Calculated properties

We ran PBE on Hf2TiVN4 in P2/m (-2.4% biaxial strain in the (001) plane) and found that its lattice constant a is 5.191 Å, its lattice constant b is 3.056 Å, its lattice constant c is 5.487 Å, its density is 10.33 g/cm³, its mean distance to the nearest neighbour is 2.160 Å and its shortest distance from Hf to its first shell of neighbours is 2.199 Å.